GaSnGe2 [I-42d]
functional: DFT (r2SCAN)
field gradient Vzz (Ge): -4.13 ×10²¹ V/m²
field gradient's asymmetry (Ge): 0.79
quadrupole coupling size (Ge): 19.6 MHz
highest NQR line (Ge): 3.09 MHz